With RPBE at r2SCAN's lattice, we obtain for an Al atom occupying a Sc lattice site adjacent to a N atom occupying an O lattice site in cubic Sc2O3 (charge 0, C1 symmetry) a d(N–Al) at the defect of 1.974 Å and a mean separation of the defect's aluminum atom from 4 neighbouring oxygen atoms of 1.982 Å.